First-principles data

compound; system; functional; remark; intrinsic coercive field from the path's steepest slope (forward) [MV/cm]; intrinsic coercive field from the path's steepest slope (backward) [MV/cm]
Mg/Ta co-substituted wurtzite AlN with cation-site fractions of 25% Mg and 12.5% Ta; Al30Mg12Ta6N48 SQS (one configuration), (0001) film strained biaxially by +2%, homogeneous +P to -P or reverse switching through the layered hexagonal structure; DFT (r2SCAN); "the same calculation in r2SCAN+rVV10 missed its lab check; real films switch at far lower fields"; 12.6; 11.3
polar orthorhombic (Pca21) HfO2 with Sr on 3.12% of the cation sites and compensating vacancies on 1.56% of the O sites; (111) film at +2% biaxial strain, one quasi-random Hf31SrO63 cell, uniform polarization reversal through the tetragonal structure; r²SCAN+rVV10; "this method missed its lab check; the tetragonal structure is no minimum here, so the path may pass by others; real films switch at far lower fields"; 12.4; 8.7
polar Pca2₁ phase of HfO2 with 6.25 cat.% Si; (001) film with εxx = εyy = 0% in the film plane, one Hf30Si2O64 SQS supercell, homogeneous reversal via space group Pbcm, O atoms traversing the cation planes; r²SCAN+rVV10; "this method missed its lab check; real films switch at far lower fields"; 20.1; 20.2
Ca/Ta co-substituted wurtzite GaN with cation-site fractions of 25% Ca and 12.5% Ta; unstressed, one Ga30Ca12Ta6N48 SQS, uniform polarity inversion across the flat-layer hexagonal state; DFT-LDA; "the same calculation in r2SCAN+rVV10 missed its lab check; real films switch at far lower fields"; 18.5; 18.8
polar Pca2₁ phase of ZrO2 with 3.12 cat.% Ti; σ = 0, one Zr31TiO64 SQS supercell, coherent polarization reversal with polar/spacer layer exchange; r²SCAN+rVV10; "this method missed its lab check; another path to the same state is lower; real films switch at far lower fields"; 15.3; 15.3
wurtzite ZnO with Ca on 33.3% of the cation sites; stress-free, one quasi-random Zn32Ca16O48 cell, uniform polarization reversal through the layered hexagonal structure; r²SCAN+rVV10; "this method missed its lab check; real films switch at far lower fields"; 9.0; 9.2
polar orthorhombic (Pca21) Hf0.5Zr0.5O2 with Sb on 6.25% of the cation sites and compensating vacancies on 1.56% of the O sites; stress-free, one quasi-random Hf15Zr15Sb2O63 cell, uniform polarization reversal with the polar and spacer layers swapping roles; DFT (r2SCAN); "the same calculation in r2SCAN+rVV10 missed its lab check; another path to the same state is lower; real films switch at far lower fields"; 13.9; 10.6
polar Pca2₁ phase of Hf0.25Zr0.75O2 with 6.25 cat.% Ce; zero external stress, single Zr23Hf7Ce2O64 SQS cell, concerted ferroelectric switching by O migration across the cation layers via Pbcm; DFT (r2SCAN); "the same calculation in r2SCAN+rVV10 missed its lab check; real films switch at far lower fields"; 14.9; 14.9
wurtzite GaN with Sc on 33.3% of the cation sites, with the dopants filling whole columns along c; stress-free, Ga32Sc16N48 cell, uniform polarization reversal through the layered hexagonal structure; DFT (r2SCAN); "the same calculation in r2SCAN+rVV10 missed its lab check; real films switch at far lower fields"; 24.8; 24.8
In-doped polar orthorhombic Hf0.5Zr0.5O2 (Pca2₁) with In on 12.5% of cation sites and charge-compensating vacancies on 3.12% of O sites; σ = 0, one Hf14Zr14In4O62 SQS supercell, coherent polarization reversal with polar/spacer layer exchange; DFT (PBEsol); "the same calculation in r2SCAN+rVV10 missed its lab check; real films switch at far lower fields"; 6.2; 4.4
polar Pca2₁ phase of Hf0.5Zr0.5O2 with 6.25 cat.% Ti; ε = -3% (biaxial), (111) film, Hf15Zr15Ti2O64 SQS supercell, uniform P reversal along the tetragonal-mediated path; r²SCAN+rVV10; "this method missed its lab check; real films switch at far lower fields"; 8.9; 9.6
Ba-doped polar orthorhombic ZrO2 (Pca2₁) with Ba on 6.25% of cation sites and charge-compensating vacancies on 3.12% of O sites; zero external stress, single Zr30Ba2O62 SQS cell, concerted ferroelectric switching by O migration across the cation layers via Pbcm; DFT (PBEsol); "the same calculation in r2SCAN+rVV10 missed its lab check; real films switch at far lower fields"; 14.9; 14.8
Fe-doped polar orthorhombic ZrO2 (Pca2₁) with Fe on 6.25% of cation sites and charge-compensating vacancies on 1.56% of O sites; σ = 0, Zr30Fe2O63 SQS (one configuration), homogeneous P reversal through P4_2/nmc; DFT (r2SCAN); "the same calculation in r2SCAN+rVV10 missed its lab check; real films switch at far lower fields"; 5.8; 3.6
polar orthorhombic (Pca21) ZrO2 with Sr on 3.12% of the cation sites and compensating vacancies on 1.56% of the O sites; (111) film at +1% biaxial strain, one quasi-random Zr31SrO63 cell, uniform polarization reversal with the polar and spacer layers swapping roles; DFT-LDA; "the same calculation in r2SCAN+rVV10 missed its lab check; real films switch at far lower fields"; 8.2; 6.9
Mg-doped polar orthorhombic ZrO2 (Pca2₁) with Mg on 3.12% of cation sites and charge-compensating vacancies on 1.56% of O sites; ε = -2% (biaxial), (111) film, Zr31MgO63 SQS supercell, uniform P reversal along the tetragonal-mediated path; DFT (r2SCAN); "the same calculation in r2SCAN+rVV10 missed its lab check; probably an upper bound; real films switch at far lower fields"; 6.7; 4.8
polar orthorhombic (Pca21) HfO2 with Gd on 6.25% of the cation sites, Si on 3.12% of the cation sites and compensating vacancies on 1.56% of the O sites; stress-free, one quasi-random Hf29Gd2SiO63 cell, uniform polarization reversal through the tetragonal structure; DFT-LDA; "the same calculation in r2SCAN+rVV10 missed its lab check; real films switch at far lower fields"; 9.4; 7.5
wurtzite AlN with Sc on 33.3% of the cation sites, with the dopants confined to every second basal plane; stress-free, Al32Sc16N48 cell, uniform polarization reversal through the layered hexagonal structure; r²SCAN+rVV10; "this method missed its lab check; real films switch at far lower fields"; 16.4; 16.4
Mg-doped polar orthorhombic Hf0.5Zr0.5O2 (Pca2₁) with Mg on 3.12% of cation sites and charge-compensating vacancies on 1.56% of O sites; biaxially strained (-1%) (001) film, single Zr16Hf15MgO63 SQS, coherent polarization reversal by exchange of the polar and nonpolar spacer layers; DFT-LDA; "the same calculation in r2SCAN+rVV10 missed its lab check; real films switch at far lower fields"; 10.6; 9.5
orthorhombic Pca2₁ HfO2; (111) film, biaxial strain ε = 0%, uniform switching, oxygen passing through the cation planes via the Pbcm structure; DFT (PBEsol); "the same calculation in r2SCAN+rVV10 missed its lab check; real films switch at far lower fields"; 18.1; 18.1
wz-AlN with a cation-site Lu concentration of 33.3%; Al32Lu16N48 SQS (one configuration), (0001) film strained biaxially by -1%, homogeneous +P to -P or reverse switching through the layered hexagonal structure; DFT-LDA; "the same calculation in r2SCAN+rVV10 missed its lab check; real films switch at far lower fields"; 29.9; 29.9
polar orthorhombic (Pca21) ZrO2 with In on 6.25% of the cation sites and Ta on 6.25% of the cation sites; stress-free, one quasi-random Zr28In2Ta2O64 cell, uniform polarization reversal through the tetragonal structure; DFT (r2SCAN); "the same calculation in r2SCAN+rVV10 missed its lab check; real films switch at far lower fields"; 8.8; 10.6
polar Pca2₁ phase of Hf0.5Zr0.5O2 with 9.38 cat.% Ce; zero external stress, single Zr15Hf14Ce3O64 SQS cell, concerted ferroelectric switching by O migration across the cation layers via Pbcm; DFT (r2SCAN); "the same calculation in r2SCAN+rVV10 missed its lab check; real films switch at far lower fields"; 15.6; 15.6
Ca/Si co-substituted wurtzite AlN with cation-site fractions of 8.33% Ca and 8.33% Si; Al40Ca4Si4N48 SQS (one configuration), (0001) film strained biaxially by -2%, homogeneous +P to -P or reverse switching through the layered hexagonal structure; DFT (r2SCAN); "the same calculation in r2SCAN+rVV10 missed its lab check; real films switch at far lower fields"; 50.5; 49.7
ZrO2:(In,Nb) in the polar Pca2₁ phase, on 6.25% and 6.25% of cation sites respectively; σ = 0, one Zr28In2Nb2O64 SQS supercell, coherent polarization reversal with polar/spacer layer exchange; DFT (r2SCAN); "the same calculation in r2SCAN+rVV10 missed its lab check; another path to the same state is lower; real films switch at far lower fields"; 10.5; 10.4
polar orthorhombic (Pca21) HfO2 with Sc on 12.5% of the cation sites and Ta on 12.5% of the cation sites; stress-free, one quasi-random Hf24Sc4Ta4O64 cell, uniform polarization reversal through the tetragonal structure; DFT (r2SCAN); "the same calculation in r2SCAN+rVV10 missed its lab check; the tetragonal structure is distorted; real films switch at far lower fields"; 16.4; 17.8
Ga-doped polar orthorhombic Hf0.5Zr0.5O2 (Pca2₁) with Ga on 6.25% of cation sites and charge-compensating vacancies on 1.56% of O sites; (001) film with εxx = εyy = 0% in the film plane, one Hf15Zr15Ga2O63 SQS supercell, homogeneous reversal via space group Pbcm, O atoms traversing the cation planes; r²SCAN+rVV10; "this method missed its lab check; real films switch at far lower fields"; 16.5; 14.5
polar orthorhombic (Pca21) HfO2 with Gd on 6.25% of the cation sites, Sc on 6.25% of the cation sites and compensating vacancies on 3.12% of the O sites; stress-free, one quasi-random Hf28Gd2Sc2O62 cell, uniform polarization reversal with oxygen crossing the cation planes, through Pbcm; DFT (PBEsol); "the same calculation in r2SCAN+rVV10 missed its lab check; real films switch at far lower fields"; 20.2; 21.7
Y-doped, O-deficient Pca2_1 Hf0.5Zr0.5O2 with Y on 6.25% of cation sites and O vacancies on 1.56% (charge-compensating) plus 3.12% (uncompensated) of the O sites; zero external stress, single Hf15Zr15Y2O61 SQS cell, concerted ferroelectric switching by O migration across the cation layers via Pbcm; DFT-LDA; "the same calculation in r2SCAN+rVV10 missed its lab check; real films switch at far lower fields"; 15.2; 14.2
polar orthorhombic (Pca21) HfO2 with Lu on 12.5% of the cation sites and Nb on 12.5% of the cation sites; stress-free, one quasi-random Hf24Lu4Nb4O64 cell, uniform polarization reversal with the polar and spacer layers swapping roles; r²SCAN+rVV10; "this method missed its lab check; another path to the same state is lower; real films switch at far lower fields"; 13.5; 13.3
Al0.75Sc0.25N (wurtzite), Ge content 18.8% of cation sites, compensating cation vacancies 6.25% of cation sites; unstressed, one Al24Sc12Ge9N48 SQS, uniform polarity inversion across the flat-layer hexagonal state; DFT (PBEsol); "the same calculation in r2SCAN+rVV10 missed its lab check; real films switch at far lower fields"; 15.7; 16.6
GaN (wurtzite), Si content 18.8% of cation sites, compensating cation vacancies 6.25% of cation sites; unstressed, one Ga36Si9N48 SQS, uniform polarity inversion across the flat-layer hexagonal state; DFT (PBEsol); "the same calculation in r2SCAN+rVV10 missed its lab check; real films switch at far lower fields"; 39.7; 41.3
wurtzite AlN with Lu on 8.33% of the cation sites; (0001) film at -1% biaxial strain, one quasi-random Al44Lu4N48 cell, uniform polarization reversal through the layered hexagonal structure; DFT-LDA; "the same calculation in r2SCAN+rVV10 missed its lab check; real films switch at far lower fields"; 38.1; 38.1